Computed values

DFT (r2SCAN) run on Cu2NiO3 (Pmmn), (100) surface, 5.9 Å film (remark: not the ground state) finished: average distance from each atom to its closest neighbor = 1.886 Å, film thickness t from the outermost nuclear positions = 4.032 Å, minimum interatomic distance = 1.852 Å
DFT (r2SCAN) run on La2YNi (P4mm), (110) surface, 4.9 Å film finished: average distance from each atom to its closest neighbor = 2.737 Å, film thickness t from the outermost nuclear positions = 2.786 Å, minimum interatomic distance = 2.581 Å
DFT (PBEsol) run on SnGe4S4Te(11-20) surface (R3m), thickness t = 5.8 Å finished: average distance from each atom to its closest neighbor = 2.428 Å, film thickness t from the outermost nuclear positions = 4.279 Å, minimum interatomic distance = 2.203 Å
DFT (r2SCAN) run on half-Heusler MgCuSb(110) surface (F-43m), thickness t = 8.7 Å finished: average distance from each atom to its closest neighbor = 2.604 Å, film thickness t from the outermost nuclear positions = 6.717 Å, minimum interatomic distance = 2.504 Å